formula	symmetry	case	method	remark	result
Ru₂CoAg	#156	-	r2SCAN	-	average DOS within approximately ±0.2 eV of the Fermi level 0.821 states/eV per atom; average electron speed at the Fermi level 4.038 10⁵ m/s; spin polarization near the Fermi level -0.25 %; G_VRH 77.29 GPa; modulus of elasticity (Hill average) 205.3 GPa; second-order elastic constant C11 352.9 GPa
LaTlSeTe	#160	-	HSE06	-	formation energy -1.5 eV/atom
In₆Ga₂TeSe₅S₂	#8	-	r2SCAN+D3(BJ)	doubtful: it includes the strain energy of another functional's geometry	formation energy -0.6 eV/atom
Hf₂Nb₁₆C₁₅	#1	dopants on mutually distant sites	PET-OMAD-S (machine-learned potential)	-	defect–defect interaction energy (negative if attractive) 0.064 eV
MgTaRh2	P4/mmm	(110) surface, 10.7 Å film	rev-vdW-DF2	-	vacuum work function 4.6 eV
ZnSiO3	Ibam	Ga substituting for Si, 1 in 8	r2SCAN	-	theoretical widest band gap in the vicinity of the Fermi level 3.701 eV; theoretical energy gap between occupied and unoccupied states 0.184 eV
FeCo₅Al₆	#65	neutral antisite iron on the cobalt sublattice (site 2 of 3), supercell size: 36 atoms	r2SCAN	-	average DOS within approximately ±0.4 eV of the Fermi level 0.370 states/eV per atom
MgRh3Zn2O8	R-3m	neutral O vacancy (next to 3 Rh and 1 Zn), 28-atom cell, from the pure elements	SevenNet-l3i5 (machine-learned potential)	-	ΔEf 3.0 eV
SrSnO3	Cmcm	Bi substituting for Sn, 1 in 6	HSE06	doubtful: it includes the strain energy of another functional's geometry	energy of substitution 3.1 eV
La₄RhPd	#124	(101) surface, 4.7-Å-thick slab	PBEsol	-	average DOS within approximately ±0.2 eV of the Fermi level 1.151 states/eV per atom
ScNi4Au	F-43m	-	LDA	-	average DOS within approximately ±0.4 eV of the Fermi level 1.082 states/eV per atom
ScNbSi	#139	neutral silicon-site vacancy, 30-atom supercell, referenced to the pure elements	r2SCAN+rVV10	doubtful: it includes the strain energy of another functional's geometry	ΔEf 3.2 eV
CuIn₂AsTe₂	#22	-	HSE06	-	theoretical VBM–CBM gap 0.6 eV
Pd₃In	#221	substitutional cobalt on the palladium site, 1 out of 24	PBEsol	-	energy of substitution 1.0 eV
CdCl2-type CoCl₂	#166	2D form, 1-layer-thick film	PBEsol+DMFT	-	maximum PM-phase persistent d-shell moment 2.876 μ_B; max. d-shell μ_inst 2.898 μ_B
TaPd₇	#12	neutral palladium-site vacancy (next to 12 Pd), Pd-rich limit, 32-atom supercell	PBEsol	-	ΔEf 1.7 eV
Pb5CdS6	C2/m	(010) surface, 12.3 Å film	r2SCAN	-	ionisation energy 4.8 eV
Mg₂B	#12	(010) surface, 9.4-Å-thick slab	LDA	doubtful	average DOS within approximately ±0.2 eV of the Fermi level 0.330 states/eV per atom
HfNb2P	Cmcm	Zr substituting for Hf, 1 in 6	vdW-DF2	doubtful: it includes the strain energy of another functional's geometry	energy of substitution -0.1 eV
CdBiO3	R3	-	evGW0@PBEsol	-	theoretical VBM–CBM gap 1.8 eV
NbW₄Mo	#156	(11-20) surface, 6.7-Å-thick slab	PBEsol	doubtful	average DOS within approximately ±0.2 eV of the Fermi level 0.877 states/eV per atom
Mg₃Pd₃Ga₂	#63	(010) surface, 9.9-Å-thick slab	r2SCAN	-	mean NN distance 2.601 Å; extent of the slab's atomic coordinates along the surface normal 8.579 Å; smallest interatomic separation 2.464 Å
Ti₃SnN	#63	substitutional molybdenum on the titanium site (15-fold site), 1 out of 18	PBEsol	-	average DOS within approximately ±0.4 eV of the Fermi level 0.635 states/eV per atom
BaCaZn	#129	(101) surface, 11.1-Å-thick slab	r2SCAN	-	surface energy 0.6 J m⁻²